First-principles data

1. pristine AlN (10-10) facet, C atom (bonded to 3 H and N; one of 2 alike) of intact adsorbed HNMe2, at a coverage of 1.08/nm²: PBEsol ΔSCF on r²SCAN+rVV10 geometries (remark: its lab check passed, but had no case like this) core-level C 1s binding energy (from the vacuum level of the adsorbate-free surface, calibrated to one measured line) 291.39 eV